## Ag3Al3Cu in R3
rev-vdW-DF2 results
density of states within about 0.4 eV of the Fermi level: 0.312 states/eV per atom

## Ga5InMg6 in C2/m
HSEsol results
density of states within about 0.4 eV of the Fermi level: 0.295 states/eV per atom

## AlIn2Zr in I4/mmm
DFT-HSE06 results
density of states within about 0.4 eV of the Fermi level: 0.272 states/eV per atom

## Al3Ge2Mg3Pt in P-62m, substitutional antimony impurity at the germanium site, 1/6 substitution
DFT-r2SCAN results
density of states within about 0.4 eV of the Fermi level: 0.148 states/eV per atom

## As2PTe3Y6 in P-1, substitutional selenium impurity at the tellurium site (site 2 of 2), 1/9 substitution
HISS results
density of states within about 0.4 eV of the Fermi level: 0.284 states/eV per atom

## MgLa2Zn3Ga4 in C222
DFT-HSE06 results
density of states within about 0.4 eV of the Fermi level: 0.270 states/eV per atom

## Y2Ni3TiGe4 in C222, Ga substituting for Ge (site 1 of 3), 1 in 12
r2SCAN+rVV10+SOC results
density of states within about 0.4 eV of the Fermi level: 0.467 states/eV per atom

## Ca3Sr7 in C2/m, substitutional scandium impurity at the strontium site (site 3 of 4), dopant: Sc, 14.3%
r2SCAN+SOC results
density of states within about 0.4 eV of the Fermi level: 1.373 states/eV per atom

## Ti6In2N in P-3m1, neutral O interstitial, 27-atom cell
DFT-r2SCAN results
density of states within about 0.4 eV of the Fermi level: 0.961 states/eV per atom

## niobium monosulfide in P3m1, substitutional cerium impurity at the niobium site, 1/18 substitution
DFT-HSE06 results
density of states within about 0.4 eV of the Fermi level: 0.546 states/eV per atom

## Au4Ca3Sc in P4/mmm, substitutional silver impurity at the gold site (14-fold site), 1/16 substitution
DFT-HSE06 results
density of states within about 0.4 eV of the Fermi level: 0.507 states/eV per atom

## NbTa2W4 in Cm, neutral tungsten vacancy defect (site 3 of 4), 28-atom host supercell
rev-vdW-DF2 results
density of states within about 0.4 eV of the Fermi level: 0.746 states/eV per atom

## CrMo2N2Ta in P4mm
DFT-PBEsol results
density of states within about 0.4 eV of the Fermi level: 0.479 states/eV per atom
spin polarisation near the Fermi level: 21.85 %
largest spin moment on one atom: 1.799 μB

## Sr3Mg2In9 in C2/m
HSE03 results
density of states within about 0.4 eV of the Fermi level: 0.358 states/eV per atom

## LaLi3Nb4O12 in Im-3
DFT-PBEsol results
density of states within about 0.4 eV of the Fermi level: 0.194 states/eV per atom

## Ga5IrU in P4/mmm
DFT-r2SCAN results
density of states within about 0.4 eV of the Fermi level: 0.653 states/eV per atom

## Mg3Pt3Al2 in P63/mcm
DFT (LDA) results
density of states within about 0.4 eV of the Fermi level: 0.364 states/eV per atom

## hcp Ba in P63/mmc, neutral Ne interstitial, 36-atom cell
DFT-r2SCAN results
density of states within about 0.4 eV of the Fermi level: 1.710 states/eV per atom

## NbReS2Te2 in Imm2, neutral tellurium on the sulfur site (next to 1 Nb and 2 Re), 36-atom host supercell
DFT-HSE06 results
density of states within about 0.4 eV of the Fermi level: 0.400 states/eV per atom

## Hf4Zr4CN7 in Cm, neutral O interstitial, 48-atom cell
DFT-HSE06 results
density of states within about 0.4 eV of the Fermi level: 0.235 states/eV per atom

## B4HfZr in P6/mmm, substitutional titanium impurity at the zirconium site, 1/4 substitution
DFT-r2SCAN results
density of states within about 0.4 eV of the Fermi level: 0.099 states/eV per atom

## Y2Ir4GaGe3 in P-4m2, neutral Ga-on-Y antisite, 30-atom cell
DFT-HSE06 results
density of states within about 0.4 eV of the Fermi level: 0.340 states/eV per atom

## IrRu2Si3 in P4/mmm, neutral iridium vacancy defect, 24-atom host supercell
DFT (LDA) results
density of states within about 0.4 eV of the Fermi level: 0.278 states/eV per atom

## Mg5Pd in P31m
DFT-PBEsol results
density of states within about 0.4 eV of the Fermi level: 0.383 states/eV per atom

## AsBa4Rh in P-1
DFT-PBEsol results
density of states within about 0.4 eV of the Fermi level: 0.716 states/eV per atom

## Ba5Ca in P4/mmm, neutral He interstitial, 24-atom cell
DFT-HSE06 results
density of states within about 0.4 eV of the Fermi level: 1.177 states/eV per atom

## Fe2Ni3Pd3 in Pmmm
DFT-r2SCAN results
density of states within about 0.4 eV of the Fermi level: 0.644 states/eV per atom
spin polarisation near the Fermi level: -61.84 %
largest spin moment on one atom: 3.425 μB

## Pd6Sb4Sr in P-6m2, substitutional europium impurity at the strontium site, 1/6 substitution
DFT-PBEsol results
density of states within about 0.4 eV of the Fermi level: 0.521 states/eV per atom
spin polarisation near the Fermi level: 12.96 %
net spin moment of the cell: 6.922 μB
largest spin moment on one atom: 6.785 μB

## Ga6NAs4Sb in Cm, neutral Ga interstitial, 36-atom cell
r2SCAN+SOC results
density of states within about 0.4 eV of the Fermi level: 0.131 states/eV per atom

## In3N2Y9 in P-3m1
DFT-HSE06 results
density of states within about 0.4 eV of the Fermi level: 0.627 states/eV per atom

## NiTa5 in Cmmm
r2SCAN+rVV10 results
density of states within about 0.4 eV of the Fermi level: 1.015 states/eV per atom

## Al3Ge2Mg3Zn in P31m, neutral interstitial magnesium, 27-atom host supercell
r2SCAN+SOC results
density of states within about 0.4 eV of the Fermi level: 0.311 states/eV per atom